{"formula": "alpha-Li₂O", "xc": "revPBE", "calculated band gap [eV]": 4.82, "lab value": "band gap 8.0 eV (single crystal)"}
{"formula": "Zr2RuC", "sg": "P63/mmc", "xc": "PBEsol", "compression modulus [GPa]": 189}
{"formula": "ordered In₀.₅Ga₀.₅N", "sg": "R3m", "xc": "PBEsol", "elastic stiffness constant C33 [GPa]": 318.3, "elastic stiffness constant C44 [GPa]": 59.15, "polycrystalline Poisson's ratio ν (Hill average)": 0.304, "empirical Vickers hardness estimate [GPa]": 10.58, "aggregate compressional wave velocity V_P [km s⁻¹]": 6.138, "transverse wave speed c_T in a polycrystalline solid [km s⁻¹]": 3.256}
{"formula": "rock-salt TiN", "sg": "Fm-3m", "case": "at 3 GPa", "xc": "r²SCAN", "bulk resistivity at room temperature [μΩ·cm]": 16.0, "lab value": "TiN (face-centred cubic, Fm-3m) at ambient pressure: resistivity 25 μΩ cm (298 K)"}
{"formula": "AlAs", "xc": "LDA", "calculated band gap [eV]": 1.37, "lab value": "band gap 2.16 eV (cubic, indirect)"}
{"formula": "NaAlGe", "sg": "P4/nmm", "xc": "PBEsol", "ρ [g cm⁻³]": 3.221, "average nearest-neighbor distance [Å]": 2.777, "a [Å]": 4.145, "c [Å]": 7.357, "mean distance between the germanium site and the 4 closest atoms [Å]": 2.608, "lab value": "a = 4.163, c = 7.415 Å (anti-PbFCl type, single crystal, single-crystal XRD)"}
{"formula": "Ta₂Mo₂CN", "sg": "I4̄m2", "xc": "PBEsol", "in-plane ρλ product [10⁻¹⁶ Ω m²]": 12.67, "ρλ along the c-axis [10⁻¹⁶ Ω m²]": 11.50, "polycrystalline Poisson's ratio ν (Hill average)": 0.264, "aggregate compressional wave velocity V_P [km s⁻¹]": 6.219, "transverse wave speed c_T in a polycrystalline solid [km s⁻¹]": 3.520, "Θ_D (elastic) [K]": 501.4}
{"formula": "ZrMoC", "sg": "I41md", "xc": "PBEsol", "ρλ along the c-axis [10⁻¹⁶ Ω m²]": 23.89}
{"formula": "rutile SnO₂", "sg": "P4₂/mnm", "case": "(001) in-plane biaxial strain of +1.5%, no out-of-plane cell relaxation", "xc": "TPSS", "effective mass of electrons [m_0]": 0.17, "lab value": "unstrained SnO2 (P42/mnm): electron mass 0.3 m_e (density-of-states)"}
{"formula": "AuCu3-type YIn₃", "case": "biaxial ε_∥ = -1.5%, (001) plane", "xc": "PBEsol", "remark": "doubtful", "mean carrier speed at the Fermi energy [10⁵ m/s]": 7.035}
{"formula": "ordered Hf₀.₅Zr₀.₅N", "sg": "P4/mmm", "xc": "PBEsol", "remark": "without LO-TO splitting", "maximum zone-center phonon frequency (no LO-TO splitting) [1/cm]": 519}
{"formula": "A15 V₃Au", "xc": "PBE", "near-Fermi-level density of states (DOS, window half-width ≈ 0.2 eV) [states/eV per atom]": 1.786}